Computed values

first transition state in the aqueous oxidation of the Si-H bond of SiF3-H by H2O2 with HF, 3 further explicit waters, etchant at 1 mol/L, its parts already together, multistep oxidation; at this point: Si-O forms and H transfer
functional: ωB97M-V/SMD//B3LYP-D4
Si–H(leaving group) Wiberg bond index: 0.85
intrinsic atomic orbital partial charge on the central silicon atom: 1.80 e
IAO charge q(H) of the leaving atom: -0.21 e
Wiberg bond index of the forming Si–O bond: 0.28

reaction MoOCl4(g) + 3 SiH4(g) → MoSi2(s) + SiCl4(g) + 5 H2(g) + H2O(g)
functional: CCSD(T) with measured sublimation enthalpies and rev-vdW-DF2's formation energy of the solid
change in enthalpy on reaction, ΔH, at 298 K: -6.03 eV